Within PBE+U, Co₂Ru₂O₇ (Fd3̄m, no. 227) is found to have a magnetic moment of 0.29 Bohr magnetons per atom.
Within PBEsol, VSn₂ (P6₄22, no. 181) (+3.6% strain along [0001], no Poisson relaxation) is found to have a magnetic moment of 0.25 Bohr magnetons per atom.
NiClI (R3m, no. 160) (at a pressure of 1 GPa) was studied in r2SCAN, where its magnetic moment equals 0.67 Bohr magnetons per atom.
Within optB86b-vdW+U, RbNiP3O9 (R3) (on the lattice of KNiP3O9) is found to have a magnetic moment of 0.14 Bohr magnetons per atom.